| Formula | Symmetry | Case | Functional | Remark | Result |
|---|---|---|---|---|---|
| CrP4 | C2/c | - | DFT-PBEsol | - | volume per atom 14.5 Å³ per atom |
| C3Ta2Y2(001) | C2/m | 16.3 Å slab | DFT-HSE06 | doubtful: it includes the strain energy of another functional's geometry | surface energy σ 1.94 J m-2 |
| L12 Co3Ta | - | point defect Ca_Ta, sublattice concentration 1/8 | DFT-r2SCAN | - | density of electronic states g(E) within roughly 0.4 eV on either side of the Fermi level 0.943 states/eV per atom |
| Si5C | Cm | Al substituting for Si (site 3 of 10), 1 in 30 | N12 | - | energy of substitution 0.19 eV |